formula; symmetry; case; method; remark; ZPL position for electron capture by a center of charge 0 [eV]; relaxation energy E_rel (electron capture, initial charge 0) [eV]; avg. phonon energy (e⁻ capture at q = 0) [meV]; S (Huang–Rhys, lower bound) for e⁻ capture at q = 0; classical ΔEb for nonradiative electron capture at charge 0 [eV]; photoluminescence peak energy for radiative recombination of a conduction-band electron with the defect in charge state 0 [eV]
Si2ON2; Cmc21; Sc on Si's site; HSE; further charges may be stable; 5.77; 1.19; 86; 13.9; 4.43; 4.59